DFT results

- tetragonal Nb8Pt (space group I4/mmm): GGA-PBEsol computed VBM–CBM gap 0.00 eV